Calculated properties

Crystal	Space group	Case	Theory	Remark	Result	experiment
S4 Sn1 Ti1 (110) surface	Imma, no. 74	slab thickness = 10.0 Å	GGA-PBEsol	-	electron affinity 5.37 eV	-
zirconium titanate	I4_1/a, no. 88	-	GGA-PBEsol	-	density 5.288 g/cm³; mean distance to the nearest neighbour 1.895 Å; lattice constant a 4.949 Å; lattice constant c 10.41 Å; mean distance from Ti to its 4 nearest neighbours 1.846 Å	ZrTiO4 (orthorhombic, Pbcn): density = 5.15 g/cm³ (theoretical density from unit cell)
rock-salt sodium bromide (001) surface	Fm-3m, no. 225	slab thickness = 5.9 Å	r²SCAN	-	ionization potential 6.83 eV	-
BAs	P-6m2	sheet, 2 layers	HSE06@PBE	doubtful: the k-mesh, or the interpolation on it, may be too coarse	electron affinity 4.25 eV	-
Mo1 Se2 Te2 W1	Pmn2_1, no. 31	isolated sheet, 3 monolayers	PBE+D3(BJ)	doubtful	work function 4.23 eV	-
C3 Nb1 Ta2 (10-11) surface	P-62m, no. 189	slab thickness = 10.0 Å	r²SCAN	-	density of states within about 0.2 eV of the Fermi level 0.335 states/eV per atom	-
wolframite-type manganese molybdate	-	vanadium-for-molybdenum substitution, 1 out of 4	PBEsol+U	doubtful	net spin moment of the cell 0.121 μB; largest spin moment on one atom 4.149 μB	-
Mo1 S2 Se2 V1	P-6m2, no. 187	-	PBE+D3(BJ)	-	energy of formation -0.83 eV per atom	-
magnesium metasilicate (100) surface	C2/m, no. 12	slab thickness = 5.2 Å	PBE+D3(BJ)	-	ionization potential 6.34 eV	-
Ti2SiGe	P2/m	Zn substituting for Ge, under +1.5% of biaxial strain in the (001) plane (on the ordered crystal's own axes), 1 in 6	r²SCAN	-	density of states within about 0.4 eV of the Fermi level 0.559 states/eV per atom	-
Cd3Zn3S5Se	P3m1	neutral Zn vacancy (site 3 of 3), 36-atom cell	GGA-PBEsol	doubtful: the moment doesn't fit the electron count, so bands are partly filled on this k-mesh	net spin moment of the cell 1.542 μB; largest spin moment on one atom 0.162 μB	-
In3Al3SbP2As3	P31m	-	GGA-PBEsol	doubtful	mean electronic relative permittivity 11.40; long-wavelength refractive index (mean over directions) 3.376	-